DFT results

According to r2SCAN, AgAlSe4Zn2 (001) [I-42m] (terminated by a half layer of Zn over 2 Se) has a specific surface energy of 0.5 J/m^2.
According to r2SCAN, Ir3Si2 (0001) [P-3m1] (terminated by Ir over Si) has a specific surface energy of 2.4 J/m^2.